an originally bare a-HfO₂ slab with 10.0 S atoms/nm² substituted on O sites (1.20 nm^2 surface supercell) was studied in r2SCAN+rVV10 (remark: a rebuilt layer, which a real surface needn't reach; from a provisional projection; one patch of a glass that a learned potential made; the slab may be too thin), where its ICOHP(S-Hf), mean for added S bonded to 2 Hf equals -5.28 eV and its mean S-Hf bond order (ICOBI) for added S bonded to 2 Hf equals 1.03.